CsCl-type LaTl (Pm-3m, No. 221), r2SCAN-relaxed structure | LAK | specific Sharvin conductance, (001) plane: 0.286 ×10¹⁵ S/m² | specific Sharvin conductance, (110) plane: 0.293 ×10¹⁵ S/m² | specific Sharvin conductance, (111) plane: 0.283 ×10¹⁵ S/m²
amorphous Si40C44H60 (SiC:H, [H] = 42 at.%), reaction Si-Si + HF → Si-F + H-Si of one molecule with one Si-Si bond, one site selected for a low-lying transition state, d(Si–Si) = 2.47 Å, attacked Si with 3 C and 1 Si neighbors, leaving Si with 3 C and 1 Si, ∠ at the latter = 101°, 110° and 119° from this bond | rev-vdW-DF2 on r²SCAN+rVV10 geometries (remark: the same calculation in r2SCAN+rVV10 missed its lab check on reaction energies; the glass is a bond-switching model) | E(product) − E(empty glass) − E(free molecule): -0.86 eV
an extra Ga atom in hydrogenated amorphous silicon carbonitride (SiCN:H) with 21% H, charge 0, mean over cells' lowest sites | r2SCAN (remark: this method missed its lab check; the glass is a bond-switching model; the guest binds to a flaw of the glass in some cells) | d_min(Ga–X), X = any neighbouring atom: 1.98 angstrom
OOH* → OH* + O* on Cu(111) | optB88-vdW//rev-vdW-DF2 (remark: not checked against measurements) | ΔE_rxn (species adsorbed separately): -2.58 eV
surface reaction AlH3(ads) + CuI(ads) → AlH3I(ads) + Cu(ads) on Al-terminated θ-CuAl2(001) | RPBE//rev-vdW-DF2 | activation energy relative to the separately adsorbed reactants: 0.58 eV
the aqueous cleavage of the Ga-P bond of Ga(OH)2(H2O)-PH2 (a cluster model of GaP) by OH⁻, no further explicit waters, etchant at 1 mol/L, an alternative to the lowest path found, hydrolysis | ωB97M-V/C-PCM//B3LYP-D4 (remark: this method missed its lab check; the metal has fewer neighbors than in many solids, so may react far more easily than its film; the metal may hold too few waters; with so few waters the separated reactants lie too high, so the etchant seems too reactive; ωB97M-V's barriers on metals are below measured ones) | overall free-energy barrier ΔG‡ (25 °C, largest climb from the reactants or any earlier minimum): 140.9 kJ mol⁻¹
amorphous SiO2 surface with a coverage of 4.1 OH/nm², etch step (*O)3Si(OH) + H3PO4(g) → (*O)2Si(OH)(OPO(OH)2) + *OH (H3PO4 breaking the Si-O back bond), Si center with Si-O distances of 1.59, 1.62, 1.64 and 1.65 Å before reaction, 1.65 Å bond cleaved, 1.45 nm² simulation cell | HSE06-D3(BJ)//r²SCAN+rVV10 (remark: r2SCAN+rVV10 missed its lab check on barriers; a higher saddle may lie on the way; one patch of a glass that a learned potential made; one site of one small amorphous model; the surface is metastable, as it has a lower form) | activation energy from the adsorbed state: 1.19 eV | ETS (relative to separated reactants): -0.32 eV | energy barrier for the reverse reaction: 1.05 eV
aluminum nitride, carbon-on-nitrogen substitution, most favourable atomic arrangement for each defect charge | HSE06 (remark: not checked against measurements) | change in defect formation energy at -1.5% volumetric strain under hydrostatic deformation, charge state 0: 77 meV | change in defect formation energy at +1.5% volumetric strain under hydrostatic deformation, charge state 0: -76 meV | strain-induced shift in formation energy under -2% in-plane biaxial strain on (001), charge state q = 0: 171 meV | strain-induced shift in formation energy under +2% in-plane biaxial strain on (001), charge state q = 0: -270 meV | formation energy at -1% strain under [100] uniaxial stress relative to the unstrained crystal, charge state 0, energetically most favourable orientation: 38 meV | formation energy at +1% strain under [100] uniaxial stress relative to the unstrained crystal, charge state 0, energetically most favourable orientation: -52 meV
LaRuGe3 (I4mm, No. 107), r2SCAN-relaxed structure | r²SCAN + SOC + Boltzmann transport with a constant mean free path (remark: the same calculation in r2SCAN missed its lab check) | ordinary low-field Hall coefficient RH for B ∥ a at 295 K (negative for electrons): 0.124 ×10⁻¹⁰ m³/C | ordinary Hall coefficient R0 in the low-field limit (T = 295 K, H ∥ c, negative for electrons): 1.79 ×10⁻¹⁰ m³/C | orientation-averaged normal Hall coefficient at 295 K (low field, negative for n-type conduction): 0.680 ×10⁻¹⁰ m³/C
amorphous WO3, OH coverage 4.1 nm⁻² (native WOx model), bis(ethylcyclopentadienyl)ruthenium adsorbed on a full inhibitor layer of (dimethylamino)trimethylsilane (bound by SiMe3(NMe2) + H* → SiC3H9* + C2H7N; 2.7 per nm²), less one molecule per cell,, surface cell area 1.46 nm² | r²SCAN+rVV10 (remark: not checked against measurements; one patch of a glass that a learned potential made) | molecular adsorption energy, E(surface + molecule) − E(surface) − E(molecule): -0.90 eV
Nb adatom on free-standing 1H-WS2 monolayer with a WS_3 vacancy cut from the upper face, one W removed with three of its S neighbours | HSE06+rVV10 on r²SCAN+rVV10 geometries (remark: not checked against measurements; leaving the opening costs more) | energy barrier for penetration through the sheet from above, measured from the landing site: 0.08 eV | activation energy for passing through the sheet from below, starting from the landing site: 0.80 eV
clean amorphous HfO2, MoO2Cl2 adsorbed on a full inhibitor layer of (dimethylamino)trimethylsilane (bound by SiMe3(NMe2) → SiC3H9* + C2H6N*; 0.8 per nm²), surface cell area 1.19 nm² | transition-state theory on optB88-vdW//r²SCAN+rVV10 (remark: not checked against measurements; one patch of a glass that a learned potential made; with estimated vibrations) | Arrhenius activation energy Ea,des for desorption of the intact molecule, T = 400 °C: 1.34 eV | log10[k_des,mol (s⁻¹)] at 250 °C: 4.1 | log10[k_des,mol (s⁻¹)] at 400 °C: 7.0 | log10[k_des,mol (s⁻¹)] at 550 °C: 8.8
ZrSiO4 glass, reaction Zr-O + H2O → Zr-OH + H-O of one molecule with one Zr-O bond, at a 1.99 Å scissile bond chosen as representative, where the attacked zirconium has 8 O ligands and the leaving oxygen binds 1 Si and 1 Zr at 160° to the bond | r²SCAN+rVV10 (remark: barely checked against measurements; a learned potential made the glass; other bonds change too; probably about 0.2 eV too low, to judge by coupled cluster on molecules; the search is unsure in glasses with a metal; includes the molecule's move from another atom, where it may react more easily; the attacked bond doesn't fully break; a higher saddle may lie on the way) | ΔE‡ relative to the molecule's lowest minimum beside the bond: 2.50 eV
O vacancy holding two H in amorphous InGaZnO4, 16 electron-trapping sites sampled, Fermi level at the CBM | r2SCAN (remark: a learned potential made the glass; not checked against measurements) | fraction of sites for which q = +2 is the stable charge state: 100 %
H/Si(100)-(2×1) at one H per dimer atom, reaction Si-H* + SiMe3(NMe2) → Si-SiMe3* + HNMe2 (SiMe3(NMe2) = (dimethylamino)trimethylsilane), surface cell area 1.18 nm² | HSE06-D3(BJ)//r²SCAN+rVV10 (remark: r2SCAN+rVV10 missed its lab check on barriers) | activation barrier from the adsorbed state: 1.08 eV | apparent activation energy relative to the separated reactants: 0.53 eV
anatase TiO2:Sc,W (2 Sc and 1 W at Ti sites, 8-formula-unit cell), most stable configuration found, cell and ions fully relaxed, Cm symmetry | r²SCAN+rVV10 (remark: not checked against measurements) | ECoN(Sc): 5.9 | maximum atomic displacement of Sc relative to its ideal position: 0.08 angstrom | average length of the bonds to tungsten: 1.904 angstrom | shortest W bond length: 1.866 angstrom | ECoN(W): 5.8 | maximum atomic displacement of W relative to its ideal position: 0.04 angstrom